Calculated properties

## Cr₂NiPd₆ (space group Fmmm)
r²SCAN results
Bader volume averaged over Cr sites: 10.3 Å3
Bader volume averaged over Ni sites: 11.4 Å3
Bader volume averaged over Pd sites: 16.0 Å3

## NbNiPd (space group Cmcm)
r²SCAN results
ε2 at 0.5 eV excluding the intraband (Drude) term: 60
ε2 at 0.75 eV excluding the intraband (Drude) term: 49
ε2 at 1 eV excluding the intraband (Drude) term: 34
ε2 at 1.25 eV excluding the intraband (Drude) term: 29
ε2 at 1.5 eV excluding the intraband (Drude) term: 27
ε2 at 2 eV excluding the intraband (Drude) term: 27

## Bi₂GaMnO₆ (space group P1)
r²SCAN+U results
average electron effective mass: 1.40 m0

## CuTe₃Y₄ (space group Cmmm)
r²SCAN+rVV10 results
unscreened Drude plasma energy: 2.67 eV
minimum Drude plasma frequency over polarization directions: 2.32 eV
lowest plasmon energy: 15.36 eV
solar absorptance at zero transmittance: 58 %
T_lum (film thickness 10 nm): 59 %
width of the hyperbolic region: 0.00 eV

## CaNiIrSi2 (space group I-4m2)
r²SCAN results
Ni-projected spin moment magnitude from a calculation with spin-orbit coupling: 0.28 Bohr magnetons

## CoIr₄Rh₃ (space group C2/m)
r²SCAN results
maximum ρλ over the transport axes: 8.83 ×10⁻¹⁶ Ω m²

## Li₃Rh₂Zn (space group Fddd)
r²SCAN results
Bader volume averaged over Li sites: 3.4 Å3
Bader volume averaged over Rh sites: 26.6 Å3
Bader volume averaged over Zn sites: 16.8 Å3

## Cu₂PRb₄Sb (space group Amm2)
r²SCAN with spin–orbit coupling results
valence-band spin splitting: 0.00 meV
CB spin splitting: 0.00 meV
linear spin-splitting coefficient of the conduction band: 0.11 eV Å

## Ga₄Zn (space group P4/mmm)
r²SCAN results
formation enthalpy: 0.10 eV per atom

## BaO₁₂Sc₂Se₄ (space group P1̄)
r²SCAN results
C11: 111 GPa
C12: 24.3 GPa
C13: 37.2 GPa
C22: 54.3 GPa
C23: 27.9 GPa
C33: 85.9 GPa

## EuNp(PO4)2 (space group P-1)
r²SCAN results
magnetization: 0.80 T
spin polarization P at the Fermi energy: 100 %

## TiVAs (space group Pnma)
r²SCAN results
average Ti Bader charge: 1.23 e
average V Bader charge: 0.53 e
average As Bader charge: -1.76 e

## AsFeTi (space group P4/nmm)
r²SCAN results
average spin moment ms per Fe site including the moments it induces: 2.08 Bohr magnetons

## Cs2KRhH6 (space group Fm-3m)
r²SCAN results
volume: 17.3 Å³/atom

## Au₄In₂Sr₃Zn₂ (space group P3̄m1)
r²SCAN results
unscreened Drude plasma energy: 4.68 eV
minimum Drude plasma frequency over polarization directions: 3.12 eV
lowest plasmon energy: 4.43 eV
width of the transparency window above the plasmon: 0.00 eV
−ε1/ε2 at 633 nm: 0.55
solar absorptance at zero transmittance: 35 %

## Ag₃F₇Hf (space group Cm)
r²SCAN shifted to the HSE06 gap results
long-wavelength refractive index: 1.68
high-frequency dielectric constant ε∞: 2.82
index of refraction at 589 nm: 1.71
Δn (long-wavelength limit): 0.052
birefringence (λ = 589 nm): 0.063
Abbe value: 35

## C₁₁H₁₉NO (space group P2₁)
r²SCAN+rVV10 results
theoretical smallest valence-to-conduction band separation at the same k-point: 4.51 eV

## Al₁₄Mg₁₃ (space group Im3̄m)
r²SCAN results
ε2 at 0.5 eV excluding the intraband (Drude) term: 177
ε2 at 0.75 eV excluding the intraband (Drude) term: 85
ε2 at 1 eV excluding the intraband (Drude) term: 58
ε2 at 1.25 eV excluding the intraband (Drude) term: 41
ε2 at 1.5 eV excluding the intraband (Drude) term: 35
ε2 at 2 eV excluding the intraband (Drude) term: 15

## Mg₂Sr₃ (space group P4/mmm)
r²SCAN results
theoretical energy band gap: 0.00 eV

## BaRbS₄Ta (space group Pnma)
r²SCAN+rVV10 results
C11: 62.1 GPa
C12: 18.6 GPa
C13: 19.8 GPa
C22: 49.6 GPa
C23: 14.4 GPa
C33: 53.8 GPa

## FrK2Ag3Bi2 (space group R-3m)
r²SCAN+rVV10 results
hole effective mass mh* in the (001) plane: 0.77 m0
c-axis hole mass mh,c: 0.35 m0

## CaCu (space group R3̄m)
r²SCAN+rVV10 results
Bader volume averaged over Ca sites: 25.4 Å3
Bader volume averaged over Cu sites: 26.9 Å3

## La₄Pt₇ (space group C222)
r²SCAN results
electronic density of states N(EF) with SO coupling: 0.54 per eV per atom
cohesive energy per atom with spin-orbit coupling (SOC): 5.81 eV per atom

## CCl₁₈Rb₄Zr₆ (space group C2/m)
r²SCAN+rVV10 results
C46: 0.1 GPa